DFT results

Calculations on atomic H adsorbed on Ni-terminated δ-Ni₂Si(100) (axes b < a < c) precovered with 5.7 Cl per nm² (1.05 nm² cell) with rev-vdW-DF2 yield a nearest-neighbour H_ads–Ni_surf distance of 1.64 Å.